When a (110) thin film of Nb (about 12 Å thick, with Ta for the outermost Nb) is calculated with GGA-PBE, the electron work function is 4.7 eV. When a Fe atom occupying a W lattice site (Fe_{W}) (site 1 of 2) in orthorhombic W₂MoVS₈ (Pmm2, orthorhombic) (1 in 4) is calculated with PBE+D3(BJ), the unit-cell parameter a is 3.143 angstrom, the unit cell dimension b is 11.77 angstrom, the length of lattice vector c is 5.451 angstrom, the average distance from the impurity site to the 6 nearest atoms is 2.323 angstrom and the volumetric strain based on volume per atom is -1.288 %. We ran PW91 on a neutral Si vacancy (VSi) (site 1 of 4) in trigonal ordered Sn₀.₂Si₀.₈C (P3m1, trigonal) (30-atom cell) (remark: doubtful: the moment doesn't fit the electron count, so bands are partly filled on this k-mesh) and found that its total spin moment per cell is 1.129 μ_B and its largest local spin magnetic moment μ_spin is 0.248 μ_B. We ran GGA-PBE on a (110)-oriented rutile SnO₂ surface (P4₂/mnm, tetragonal) (10.2 Å film) and found that its CBM depth below vacuum is 6.5 eV. In the lab, SnO2 (P42/mnm) shows an electron affinity of 4.9 eV. When hexagonal ordered Zr₀.₅Ti₀.₅Re₂ (P6₃mc, hexagonal) is calculated with revTPSS (remark: doubtful: it includes the strain energy of another functional's geometry), the formation energy referenced to the P63/mmc phases of ZrRe₂ and TiRe₂ is 4.455 meV atom⁻¹. When a (100)-oriented orthorhombic TiVSi₂ surface (Immm, orthorhombic) (6.8 Å film) is calculated with GGA-PBE, the N(E) within ~0.2 eV of EF is 0.802 states/eV per atom. When the (010) surface of PdNiSi2 (Pmc21) (11.7 Å film) is calculated with DFT-LDA, the electron work function is 4.5 eV. When a neutral Zr vacancy (VZr) in cubic ordered Zr₀.₂₅Ti₀.₇₅N (Pm-3m, cubic) (32-atom cell) is calculated with GGA-PBEsol, the N(E) within ~0.4 eV of EF is 0.395 states/eV per atom. We ran r²SCAN on monoclinic Zr₄GeSb₇ (Pm, monoclinic) and found that its N(E) within ~0.4 eV of EF is 0.269 states/eV per atom. We ran rev-vdW-DF2 on a 2D slab of tetragonal SnPbO₂ (P4/nmm, tetragonal) (3 layers) (remark: doubtful) and found that its CBM depth below vacuum is 2.6 eV. When an I atom occupying a S lattice site (IS) in 2H-SnS₂ (under +1.6% of biaxial strain in the (0001) plane, 1 in 18) is calculated with PBE+D3(BJ), the substitutional energy is 0.4 eV. We ran WC on a (11-20)-oriented rhombohedral ordered Cd₀.₅Zn₀.₅S surface (R3m, rhombohedral) (6.0 Å film) and found that its γ_surf is 0.5 J m⁻².